When a Cd_Ga center (site 1 of 2) in InGaAlP3 (space group P3m1, no. 156) (1 in 6) is calculated with r2SCAN+rVV10, the calculated widest gap in the density of states around EF is 1.487 eV and the calculated HOMO-LUMO gap is 0.000 eV.
When an In_Sn center in 1T-SnSe2 (1 in 9) is calculated with HSE (remark: doubtful: the step to a band edge, which was taken from another method's bands, may not hold here), the calculated widest gap in the density of states around EF is 0.450 eV and the calculated HOMO-LUMO gap is 0.000 eV. In experiments on SnSe2 (P-3m1), the band gap is 1.0 eV (n-type).
We ran HSE on a neutral Sc-on-In antisite in Sc2InN3 (space group Immm) (30-atom cell) and found that its calculated widest gap in the density of states around EF is 2.144 eV and its calculated HOMO-LUMO gap is 2.144 eV.
When a F_O center (site 3 of 4) in ordered Hf0.5Zr0.5O2 (space group P2_1/m, no. 11) (12.5% F) is calculated with GGA-PBEsol, the calculated widest gap in the density of states around EF is 3.544 eV and the calculated HOMO-LUMO gap is 0.000 eV.
When a Te_Br center (site 3 of 3) in Cs2ZnBr4 (space group Pnma, no. 62) (1 in 16) is calculated with rSCAN, the calculated widest gap in the density of states around EF is 2.084 eV and the calculated HOMO-LUMO gap is 0.843 eV.
When a V_Ga^0 center (next to 4 As) in Ga2AlAs2Sb (space group Imm2, no. 44) (30-atom cell) is calculated with r²SCAN (remark: doubtful: the moment doesn't fit the electron count, so bands are partly filled on this k-mesh), the calculated widest gap in the density of states around EF is 0.751 eV and the calculated HOMO-LUMO gap is 0.000 eV.
When Ge2SiN4 (space group Pm, no. 6) is calculated with HSE, the calculated widest gap in the density of states around EF is 4.747 eV and the calculated HOMO-LUMO gap is 4.747 eV.
When ordered CdS0.5Se0.5 (space group R3m, no. 160) is calculated with HSE06@PBE, the calculated widest gap in the density of states around EF is 1.397 eV and the calculated HOMO-LUMO gap is 1.397 eV.
When an Al_Si center in SiC (space group Imm2, no. 44) (under -3% of biaxial strain in the (110) plane, 1 in 16) is calculated with DFT-LDA, the calculated widest gap in the density of states around EF is 0.809 eV and the calculated HOMO-LUMO gap is 0.000 eV. Experiment gives undoped SiC (4H, P63mc) a band gap of 3.23 eV (indirect).
When an Al_Zn center in zinc blende ZnTe (1 in 16) is calculated with mBJ, the calculated widest gap in the density of states around EF is 2.166 eV and the calculated HOMO-LUMO gap is 0.000 eV. Experiment gives undoped ZnTe (cubic, F-43m) a band gap of 2.26 eV (300 K).
We ran PBE0@PBE on LiAgGa2Te4 (space group I-4, no. 82) and found that its calculated widest gap in the density of states around EF is 2.427 eV and its calculated HOMO-LUMO gap is 2.427 eV.
We ran HSE on Ga5Al2Sb7 (space group Imm2, no. 44) and found that its calculated widest gap in the density of states around EF is 1.162 eV and its calculated HOMO-LUMO gap is 1.162 eV.
When a Si_P center in cubic TiP2O7 (space group Pa-3, no. 205) (1 in 8) is calculated with GGA-PBEsol, the calculated widest gap in the density of states around EF is 2.897 eV and the calculated HOMO-LUMO gap is 0.000 eV.
When a V_F^0 center in HfSF2 (space group P4/mmm, no. 123) (32-atom cell) is calculated with GGA-PBEsol (remark: doubtful), the calculated widest gap in the density of states around EF is 0.925 eV.
We ran GGA-PBEsol on an O_i^0 center in rock salt CsBr (space group Fm-3m, no. 225) (32-atom cell) and found that its calculated widest gap in the density of states around EF is 2.684 eV and its calculated HOMO-LUMO gap is 2.684 eV. In experiments on undoped CsBr (Pm-3m), the band gap is 7.3 eV.
When La3YO6 (space group P3m1, no. 156) is calculated with r²SCAN, the calculated widest gap in the density of states around EF is 4.391 eV and the calculated HOMO-LUMO gap is 4.391 eV.
When a V_O^0 center in Ba2LaTaO6 (space group R-3, no. 148) (30-atom cell) is calculated with r2SCAN+D3(BJ), the calculated widest gap in the density of states around EF is 2.999 eV and the calculated HOMO-LUMO gap is 0.508 eV.
We ran mBJ on GaAl5P3As3 (space group P3m1) and found that its calculated widest gap in the density of states around EF is 1.910 eV and its calculated HOMO-LUMO gap is 1.910 eV.
When ordered Sn1.5Ge1.5N4 (space group Pm, no. 6) is calculated with PW91, the calculated widest gap in the density of states around EF is 0.839 eV and the calculated HOMO-LUMO gap is 0.839 eV.
When a neutral O interstitial in Ga3PAs2 (space group P3m1) (under -0.75% of biaxial strain in the (0001) plane ({111} on the underlying cubic axes), 24-atom cell) is calculated with HSE06@PBE, the calculated widest gap in the density of states around EF is 1.396 eV and the calculated HOMO-LUMO gap is 1.396 eV.
We ran HSE06@PBE on a neutral Se vacancy in CdIn2Se4 (space group P-42m) (28-atom cell) and found that its calculated widest gap in the density of states around EF is 1.883 eV and its calculated HOMO-LUMO gap is 1.883 eV. Experimentally, undoped CdIn2Se4 (α, P-42m) has a band gap of 1.48 eV (indirect, optical absorption).
We ran LAK on LiInTe2 (space group P3m1, no. 156) and found that its calculated widest gap in the density of states around EF is 0.592 eV and its calculated HOMO-LUMO gap is 0.592 eV. In experiments on LiInTe2 (tetragonal, I-42d), the band gap is 1.5 eV (direct).
When a Zn_Al center (site 2 of 5) in ordered AlP0.4As0.6 (space group R3m, no. 160) (1 in 20) is calculated with GGA-PBEsol (remark: doubtful: the moment doesn't fit the electron count, so bands are partly filled on this k-mesh), the calculated widest gap in the density of states around EF is 1.043 eV and the calculated HOMO-LUMO gap is 0.000 eV.
When ordered WSe0.5Te1.5 (space group P3m1, no. 156) is calculated with rev-vdW-DF2, the calculated widest gap in the density of states around EF is 0.783 eV and the calculated HOMO-LUMO gap is 0.783 eV.